Calculated properties

1. low-density SiO2 glass, one NH3 molecule, at one supercell's bottleneck, with a closest H–O contact of 2.28 Å and its centre 2.79 Å from the nearest atom of the empty host: r2SCAN on r2SCAN+rVV10 geometries (remark: not checked against measurements; the glass is a bond-switching model; what the saddle joins is unconfirmed; the top is approximate, as no saddle converged) permeation barrier (highest point on the lowest-barrier path through the glass, relative to the free gas) -0.03 eV, migration energy Em (deepest site to the peak of the lowest-barrier path across the glass) 0.78 eV